Simulation summary

## CsTiVF6 (Imma)
r2SCAN+U results
site moments (Ti): 0.75 μB
site moments (V): 2.23 μB

## Cr3 Ni1 V4 (#47)
r2SCAN meta-GGA results
site moments (Ni): 0.45 μB

## Al3 Pd1 Sc6 (#11)
r2SCAN meta-GGA results
site moments (Pd): 0.06 μB

## Ag1 O8 Re2 (#2)
r2SCAN+rVV10 results
site moments (Ag): 0.50 μB

## Cr1 Ga1 Mn1 Nb1 (#216)
r2SCAN meta-GGA results
site moments (Nb): -0.53 μB
site moments (Cr): 2.53 μB
site moments (Mn): 1.07 μB
site moments (Ga): -0.06 μB

## Sc4As3 (I-43d)
r2SCAN meta-GGA results
site moments (Sc): 0.38 μB
site moments (As): -0.03 μB

## Eu2NiMnO6 (P21/c)
r2SCAN+U results
site moments (Eu): 6.00 μB
site moments (Ni): 1.63 μB
site moments (Mn): 2.73 μB

## Ti2CrCo (P4/mmm)
r2SCAN meta-GGA results
site moments (Ti): -0.50 μB
site moments (Cr): 1.63 μB
site moments (Co): 1.11 μB

## Ca4 Rh1 Sb1 (#15)
r2SCAN meta-GGA results
site moments (Rh): 0.06 μB

## Ce2O2S (P-3m1)
r2SCAN meta-GGA results
site moments (Ce): 0.91 μB

## Ce3CmZr4O14 (#166)
r2SCAN+U results
site moments (Ce): 0.94 μB
site moments (Cm): 6.37 μB

## Eu3MnO6 (R-3)
r2SCAN+U results
site moments (Eu): 6.17 μB

## Co3 Mn2 Zn3 (#47)
r2SCAN meta-GGA results
site moments (Mn): 3.48 μB

## B2 Mn1 Mo2 (#71)
r2SCAN meta-GGA results
site moments (Mo): -0.04 μB
site moments (Mn): 2.21 μB

## h-Fe7C3
r2SCAN meta-GGA results
site moments (C): -0.14 μB

## La1 Y2 Zr1 (#160)
r2SCAN meta-GGA results
site moments (La): 0.09 μB

## TiW3Fe8 (P3m1)
r2SCAN meta-GGA results
site moments (Ti): -0.40 μB

## EuAl3(BO3)4 (C2)
r2SCAN meta-GGA results
site moments (Eu): 5.97 μB

## Cd11 Ce1 (#221)
r2SCAN meta-GGA results
site moments (Ce): 1.10 μB

## Fe8 Nb3 Pt1 (#160)
r2SCAN meta-GGA results
site moments (Pt): 0.22 μB

## O6 Re1 Sr2 Yb1 (#225)
r2SCAN meta-GGA results
site moments (Yb): -0.65 μB
site moments (Re): 0.76 μB
site moments (O): 0.02 μB

## O4 Pa1 V1 (#65)
r2SCAN meta-GGA results
site moments (Pa): 0.05 μB
site moments (V): 1.49 μB

## PbGa2UCl8 (P2/m)
r2SCAN+rVV10 results
site moments (U): 1.87 μB

## B2 O6 Pt1 Yb2 (#2)
r2SCAN meta-GGA results
site moments (Yb): 0.77 μB
site moments (Pt): 0.21 μB

## Co1 Fe1 Pt2 (#25)
r2SCAN meta-GGA results
site moments (Fe): 3.32 μB
site moments (Co): 2.18 μB

## face-centered cubic Pd
r2SCAN meta-GGA results
site moments (Pd): 0.44 μB

## F6 Rb2 V1 (#71)
r2SCAN+U results
site moments (V): 0.78 μB

## Ba1 Cu1 O2 (#152)
r2SCAN meta-GGA results
site moments (Cu): 0.56 μB
site moments (O): 0.19 μB

## Ca2 Ni3 Rh1 (#166)
r2SCAN meta-GGA results
site moments (Ni): 0.15 μB
site moments (Rh): 0.05 μB

## Fe3 Mn1 Nb2 (#194)
r2SCAN meta-GGA results
site moments (Mn): 2.79 μB

## Ni9 Sn1 V2 (#123)
r2SCAN meta-GGA results
site moments (V): 0.60 μB

## Cr1 F6 Fr2 Rb1 (#225)
r2SCAN+U results
site moments (Cr): 2.42 μB